First-principles data

[DD-RSH-CAM] InAl7N8 in Cm, Pt on Al's site, an ordered alloy, on the 2a site with 4 N neighbours at a mean 1.91 Å: d_NN(Pt–N) at q = +3 = 1.90 Å, Pt off-site displacement, q = +3 = 0.04 Å, d_NN(Pt–N) at q = +2 = 1.97 Å, Pt off-site displacement, q = +2 = 0.02 Å, d_NN(Pt–N) at q = +1 = 1.98 Å, Pt off-site displacement, q = +1 = 0.04 Å
[r2SCAN] ordered Ga0.125Al0.875N in Cm, Pt_i center, ordered phase of the alloy: d_NN(Pt–N) at q = +4 = 2.09 Å, d_NN(Pt–N) at q = +3 = 2.15 Å, d_NN(Pt–N) at q = +2 = 1.90 Å, d_NN(Pt–N) at q = +1 = 1.95 Å, d_NN(Pt–N) at q = 0 = 1.99 Å, d_NN(Pt–N) at q = -1 = 2.02 Å